Compound & Space group & System & Functional & Remark & Result \\
\hline
Al$_{4}$Co$_{3}$ & C2/m & (0 0 1) surface plane, 9.0 Å thick & GGA-PBEsol & - & mean NN distance 2.363 Å; film thickness measured between the outermost atomic centers 7.412 Å; minimum distance between any two atoms 2.337 Å \\
SnCu$_{3}$ & P6$_{3}$/mmc & (0001) surface plane, 8.6 Å thick & GGA-PBE & - & mean NN distance 2.648 Å; film thickness measured between the outermost atomic centers 6.835 Å; minimum distance between any two atoms 2.594 Å \\
WTaN$_{2}$ & P3m1 & (11$\bar{2}$0) surface plane, 9.1 Å thick & GGA-PBEsol & - & mean NN distance 1.999 Å; film thickness measured between the outermost atomic centers 8.046 Å; minimum distance between any two atoms 1.901 Å \\
alpha-SnSe & Pnma & sheet, 3 layers & rev-vdW-DF2 & - & mean NN distance 2.758 Å; height difference Δz between the highest and lowest atoms 14.59 Å; average layer spacing d$_{avg}$ 5.824 Å \\
CuAl$_{2}$ & P$\bar{3}$m1 & (10$\bar{1}$0) surface plane, 4.9 Å thick & GGA-PBEsol & - & mean NN distance 2.433 Å; film thickness measured between the outermost atomic centers 3.590 Å; minimum distance between any two atoms 2.425 Å \\
PdSe & P63/mmc & (11-20) surface, 7.6 Å film & r²SCAN & - & mean NN distance 2.540 Å; film thickness measured between the outermost atomic centers 5.776 Å; minimum distance between any two atoms 2.508 Å \\
aluminium oxide (Al$_{2}$O$_{3}$) & R3m & (11$\bar{2}$0) surface plane, 10.6 Å thick & r²SCAN & - & mean NN distance 1.802 Å; film thickness measured between the outermost atomic centers 10.14 Å; minimum distance between any two atoms 1.696 Å \\
Nb$_{5}$CN$_{4}$ & I4/m & (0 0 1) surface plane, 6.6 Å thick & GGA-PBE & - & mean NN distance 2.146 Å; film thickness measured between the outermost atomic centers 4.888 Å; minimum distance between any two atoms 2.061 Å \\
TaC & - & (001) film, about 11 Å thick, with V for the outermost Ta & GGA-PBEsol & - & mean NN distance 2.103 Å; height difference Δz between the highest and lowest atoms 8.796 Å; separation between a replacement atom and the closest atom in the rest of the thin film 1.983 Å \\
SnMgO$_{2}$ & P2$_{1}$/m & (0 1 0) surface plane, 7.0 Å thick & GGA-PBEsol & - & mean NN distance 2.023 Å; film thickness measured between the outermost atomic centers 5.300 Å; minimum distance between any two atoms 1.966 Å \\
ZnCoTe$_{2}$ & P$\bar{3}$m1 & (10$\bar{1}$0) surface plane, 14.5 Å thick & GGA-PBEsol & - & mean NN distance 2.584 Å; film thickness measured between the outermost atomic centers 13.38 Å; minimum distance between any two atoms 2.515 Å \\
Ga$_{2}$InN$_{3}$ & Cmc2$_{1}$ & (1 0 0) surface plane, 14.9 Å thick & GGA-PBEsol & - & mean NN distance 1.949 Å; film thickness measured between the outermost atomic centers 13.46 Å; minimum distance between any two atoms 1.833 Å \\
Ga$_{2}$RbCsS$_{4}$ & C2 & (1 0 0) surface plane, 7.1 Å thick & GGA-PBE & - & mean NN distance 2.577 Å; film thickness measured between the outermost atomic centers 4.376 Å; minimum distance between any two atoms 2.303 Å \\
alpha-dicobalt silicide & - & (1 0 0) surface plane, 9.8 Å thick & GGA-PBE & - & mean NN distance 2.303 Å; film thickness measured between the outermost atomic centers 8.905 Å; minimum distance between any two atoms 2.244 Å \\
TiZrSi$_{2}$ & - & film, in (100) orientation,, about 7 Å thick, orientation given in the ordered crystal's axes, with cobalt in place of the outermost titanium & GGA-PBEsol & - & mean NN distance 2.442 Å; height difference Δz between the highest and lowest atoms 5.727 Å; separation between a replacement atom and the closest atom in the rest of the thin film 2.247 Å \\
GaInO$_{3}$ & R$\bar{3}$ & (0001) surface plane, 19.1 Å thick & GGA-PBE & - & mean NN distance 2.009 Å; film thickness measured between the outermost atomic centers 16.98 Å; minimum distance between any two atoms 1.940 Å \\
NiPtGeSi & P2$_{1}$ & (1 0 0) surface plane, 9.7 Å thick & GGA-PBE & - & mean NN distance 2.410 Å; film thickness measured between the outermost atomic centers 8.325 Å; minimum distance between any two atoms 2.354 Å \\
iron diantimonide (FeSb$_{2}$) & - & film, in (010) orientation,, ~13 Å thick, outermost Sb replaced by Sn & GGA-PBEsol & doubtful & mean NN distance 2.509 Å; height difference Δz between the highest and lowest atoms 11.18 Å; separation between a replacement atom and the closest atom in the rest of the thin film 2.503 Å \\
TaSiC2 & P3m1 & (11-20) surface, 6.4 Å film & GGA-PBEsol & - & mean NN distance 1.897 Å; film thickness measured between the outermost atomic centers 5.205 Å; minimum distance between any two atoms 1.791 Å \\
ruthenium oxide (RuO$_{2}$) & P4$_{2}$/mnm & (1 0 0) surface plane, 8.9 Å thick & GGA-PBEsol & - & mean NN distance 1.906 Å; film thickness measured between the outermost atomic centers 8.607 Å; minimum distance between any two atoms 1.882 Å \\
Sn$_{2}$AuPd & P$\bar{3}$m1 & (11$\bar{2}$0) surface plane, 4.2 Å thick & GGA-PBEsol & - & mean NN distance 2.686 Å; film thickness measured between the outermost atomic centers 2.922 Å; minimum distance between any two atoms 2.664 Å \\
(11-20)-oriented Sc2OSSe surface & P6_3mc & 5.3-Å-thick slab & GGA-PBEsol & - & mean NN distance 2.238 Å; film thickness measured between the outermost atomic centers 4.445 Å; minimum distance between any two atoms 1.852 Å \\
beta-ruthenium tetraphosphide & P$\bar{1}$ & (0 0 1) surface plane, 4.7 Å thick & GGA-PBEsol & - & mean NN distance 2.222 Å; film thickness measured between the outermost atomic centers 4.020 Å; minimum distance between any two atoms 2.191 Å \\
Fe2CoNiB2 & Fmm2 & (110) surface, 3.6 Å film & GGA-PBEsol & - & mean NN distance 1.960 Å; film thickness measured between the outermost atomic centers 2.484 Å; minimum distance between any two atoms 1.830 Å \\
TiCo & Pm$\bar{3}$m & (1 1 0) surface plane, 12.5 Å thick & GGA-PBEsol & - & mean NN distance 2.479 Å; film thickness measured between the outermost atomic centers 10.51 Å; minimum distance between any two atoms 2.352 Å \\
PdPtSi$_{2}$ & Pmn2$_{1}$ & (1 0 0) surface plane, 5.3 Å thick & GGA-PBEsol & - & mean NN distance 2.383 Å; film thickness measured between the outermost atomic centers 3.389 Å; minimum distance between any two atoms 2.362 Å \\
CuZrSiP & P4/nmm & (1 0 0) surface plane, 3.6 Å thick & GGA-PBEsol & - & mean NN distance 2.370 Å; film thickness measured between the outermost atomic centers 2.792 Å; minimum distance between any two atoms 2.275 Å \\
Ti2CO & R-3m & (10-10) surface, 3.5 Å film & GGA-PBEsol & - & mean NN distance 1.976 Å; film thickness measured between the outermost atomic centers 4.189 Å; minimum distance between any two atoms 1.880 Å \\
CuAu-type BiNa & - & (1 1 0) surface plane, 9.6 Å thick & GGA-PBEsol & - & mean NN distance 3.246 Å; film thickness measured between the outermost atomic centers 7.600 Å; minimum distance between any two atoms 3.141 Å \\
Zn$_{2}$HgCd$_{2}$S$_{5}$ & R3m & (11$\bar{2}$0) surface plane, 6.0 Å thick & r²SCAN & - & mean NN distance 2.382 Å; film thickness measured between the outermost atomic centers 4.592 Å; minimum distance between any two atoms 2.247 Å \\
SnTi$_{3}$ & Cmcm & (0 0 1) surface plane, 4.7 Å thick & GGA-PBEsol & - & mean NN distance 2.705 Å; film thickness measured between the outermost atomic centers 2.975 Å; minimum distance between any two atoms 2.639 Å \\
Ge2SiC & R3m & (11-20) surface, 5.3 Å film & LDA & - & mean NN distance 1.994 Å; film thickness measured between the outermost atomic centers 4.656 Å; minimum distance between any two atoms 1.777 Å \\